Calculated properties

Formula & System & Theory & Remark & Shortest Rh–Rh bond [Å] & Maximum bond distance r$_{max}$(Rh–Rh) [Å] & Distance from surface Rh to the bonded Cl atom of the adsorbate [Å] \\
\hline
bare Rh(111) slab & surface Rh atom (bonded to 9 Rh, and to Cl of the adsorbate; level with the adsorbate-free surface's top heavy atom; one of 5 alike) beside reacted SiMeCl3 (split into CH3Cl2Si (on Rh) and Cl (on Rh)), adsorbed at an areal density of 1.01/nm² & r2SCAN+rVV10 & other products may be lower & 2.62 & 2.77 & 2.45 \\